Simulation summary

r²SCAN run on Mg4Cd11SnTe16 in I-42m, (211) surface (remark: may be polar) finished: γ_surf = 0.38 J m⁻²
the study of a defect (r2SCAN+rVV10, against HSE06's band edges) run on AlCu2InTe4 in I-4, No. 82, Mg dopant on an In site finished: defect formation enthalpy at mid-gap EF under the growth conditions most favourable to the defect = -0.11 eV
the study of a defect (r2SCAN+rVV10, along one configuration coordinate) run on O7SeTe2 in Pmn21, No. 31, Cu dopant on a Te site finished: full width at half maximum of the defect emission at 300 K = 0.60 eV, HR factor of the defect = 12.0
r2SCAN+U run on barium tetratitanate in Pmmn, No. 59 finished: bulk modulus K = 154 GPa
r²SCAN run on ScS2 in C2/m finished: theoretical band gap = 1.70 eV
GGA-PBEsol run on GeSc5Te4 in I4/m, No. 87, (001) slab finished: γ_surf = 0.47 J m⁻²
r2SCAN+rVV10 run on AgInSe2 in R-3m finished: formation enthalpy = -0.48 eV/atom [lab value: AgInSe2 (I-42d): formation enthalpy = -241.8 kJ/mol]
r²SCAN run on Al5Co6Ge in Cmmm, No. 65 finished: formation energy E_f of the most favorable swap defect between two different elements = 0.03 eV
the study of a defect (r2SCAN+rVV10, against HSE06's band edges) run on Sb2SiTe4 in R-3m, No. 166, Ag interstitial defect finished: defect formation enthalpy at mid-gap EF under the growth conditions most favourable to the defect = 0.88 eV, interstitial formation energy at mid-gap (elemental reference) = 0.88 eV
HSE run on La3ScO6 in R-3 finished: theoretical band gap = 5.63 eV
r2SCAN+U run on Ni9O10 in P-1, No. 2 (remark: the magnetic order is undecided) finished: maximum magnetic moment on an individual atom = 1.66 μB, magnetization = 0.00 T, ferromagnetic stabilization energy relative to the lowest competing magnetic order = -69 meV per magnetic atom
r²SCAN run on Ge3Mn5 in P63/mcm, No. 193, (10-10) slab finished: γ_surf = 1.38 J m⁻²
r2SCAN+rVV10 run on BiInO2 in R-3m, No. 166 finished: formation enthalpy = -1.41 eV/atom
r2SCAN+rVV10 run on CrISe in Pmmn, No. 59 finished: density = 5.21 g/cm3, decomposition energy ΔEd (compound minus competing phases) = 5 meV per atom, atomisation energy per atom = 3.38 eV/atom
r²SCAN run on Pd3PrZn2 in P6/mmm, No. 191, (21-31) slab finished: γ_surf = 1.34 J m⁻²
r²SCAN run on Gd3InO36Ta12 in Cm, No. 8, (110) slab finished: γ_surf = 1.25 J m⁻²